Computed values

Task: estimate the RPBE result for the (0001) BiNi$_{4}$O$_{8}$ surface (space group R$\bar{3}$m).
Answer: energy of adsorption of OOH (GGA-RPBE) 3.86 eV